Calculated properties

crystal  method  formation energy [eV per atom]
delta′-Al3Li  BLYP  -0.17